With hybrid DFT (HSE06), we obtain for Hf1 O4 W1 (No. 109) a mean atomic volume of 11.8 Å³/atom.